Computed values

Sn on Hf's site next to interstitial Cu in monoclinic HfO2 [P21/c] (charge +2, spin 1/2, about C1 symmetry, nucleus: O with 1 Cu at 1.91 Å and 3 Hf at 2.15 to 2.21 Å, 1.91 Å from the atom with the most spin) was studied in HSE06, where its isotropic hyperfine interaction with the oxygen-17 nucleus equals -39.5 MHz, its ¹⁷O anisotropic hfi parameter (A∥ − a)/2 equals -16.3 MHz, its eQV_zz/h at the ¹⁷O nucleus equals -3.24 MHz, its η_Q equals 0.88, its Voronoi atomic spin population ρ equals 0.090 electrons and its l = 0 projected spin population in the atom's PAW sphere equals 0.005 electrons.
Within HSE06, Ca on Al's site next to Ge on Al's site in α-Al2O3 [R-3c] (charge +2, spin 1, about C1 symmetry, nucleus: O with 3 Al at 1.86 to 1.93 Å and 1 Ca at 2.14 Å, 2.14 Å from the atom with the most spin) is found to have an isotropic hyperfine interaction with the oxygen-17 nucleus of -32.7 MHz, a ¹⁷O anisotropic hfi parameter (A∥ − a)/2 of -32.8 MHz, an eQV_zz/h at the ¹⁷O nucleus of -5.98 MHz, a η_Q of 0.29, a Voronoi atomic spin population ρ of 0.391 electrons and a l = 0 projected spin population in the atom's PAW sphere of 0.011 electrons.